Crystal	Symmetry	Method	Result
Cs2PdBr4Cl2	I4/mmm	r2SCAN+rVV10	formation energy -1.30 eV per atom
Br6Cs2GaNa	Fm-3m	r2SCAN+rVV10	net magnetic moment 0.00 μB per atom
HfMnCo2H	P42/mmc	r2SCAN	largest atomic moment 3.46 μB; magnetisation 1.19 T; size of the spin polarisation at Fermi level 88 %; lead of parallel spins over the best other order 156 meV per magnetic atom
CsNiS2	Immm	r2SCAN+rVV10	formation energy -0.81 eV per atom